First-principles data

Calculations on LaAg<sub>3</sub>In<sub>2</sub> [#194] with DFT (PBEsol) yield a lowest Γ-point phonon frequency excluding acoustic modes (imaginary reported as negative) of 34.89 cm⁻¹.

With HSE06 hybrid DFT, we obtain for the (100) surface of Hf<sub>6</sub>FeNi [#139] (11.2 Å thick layer) (remark: doubtful: it includes the strain energy of another functional's geometry) a surface energy of 1.77 J m-2.